DFT results

Compound	Space group	Case	Functional	Remark	Result
Nb solute atom at a CSL interface of Mo(110) and Ru(0001)	-	solute coverage 1 atom per 1.05 nm², 15:16 coincidence cell, 24.7° rotation, Ru strained 3% and 0.9%	r2SCAN meta-GGA	not checked against measurements; an idealized interface, with no sites tried inside the Ru	surface segregation energy of the solute at the Ru fracture surface relative to a substitutional site in bulk Mo (negative = favorable) 0.38 eV
Be/O co-substituted wurtzite AlN (4.17% of cation sites Be, 4.17% of anion sites O)	-	fully relaxed, one Al₄₆Be₂N₄₆O₂ SQS, uniform switching through the layered hexagonal (P6_3/mmc) structure	r²SCAN+rVV10	this method missed its lab check; real films switch at far lower fields	ideal coercive field from the steepest point of the switching energy profile, forward 31.2 MV/cm; intrinsic switching field from the maximum slope of the energy path, backward 31.5 MV/cm
amorphous indium gallium zinc oxide with an atomic ratio of In:Ga:Zn = 1:1:4	-	O atom (bonded to 1 In, 1 Ga and 2 Zn; 3.76 Å from the defect) at an O vacancy (charge +2; the missing O was bonded to 1 Ga and 3 Zn; nearest metals Zn at 2.2 Å, Zn at 2.4 Å, Ga at 2.4 Å, Zn at 2.6 Å and Ga at 3.1 Å)	r2SCAN meta-GGA	such values missed their lab check; a learned potential made the glass	oxygen-17 quadrupolar coupling C_Q -2.26 MHz; quadrupole asymmetry parameter η 0.87
NbLiO₃	R3c, No. 161	structure type LiNbO₃, shear plane (0001), shear direction [21̄1̄0], other σij = 0	HSE06 on r²SCAN geometries	the same calculation in r2SCAN missed its lab check	ideal shear strength (estimated at the r2SCAN peak strain) 6.10 GPa